Calculations on an O atom (of a hydroxyl; neighbours Ga at 1.95 Å (which has 4 O), In at 2.24 Å (6 O), In at 2.57 Å (5 O); H at 0.969 Å; 0.97 Å from the defect) at interstitial H (charge +1; as a hydroxyl; nearest metals Ga at 2.5 Å, In at 2.6 Å, In at 2.8 Å, Zn at 2.8 Å and Ga at 2.8 Å) in amorphous InGaZnO4 (1 eV broadening, energy scale calibrated to ZnO's measured peak) with r2SCAN with a full core hole (remark: not checked against measurements; a learned potential made the glass) yield a peak absorption cross section at the oxygen K edge (1st peak out of 3) of 1.67 Mb, an O K-edge absorption cross section at the 2nd of 3 peaks of 1.07 Mb and an O K-edge XANES peak cross-section (peak 3 of 3) of 0.49 Mb.